First-principles data

We ran DFT-r2SCAN on LaYMo₂N₆ (lanthanum yttrium molybdenum nitride) (Pm) (remark: doubtful: the cell and its end members may not have kept one structure) and found that its mixing energy relative to YMoN₃ and LaMoN₃ in the P21/m structure is 18.12 meV per atom.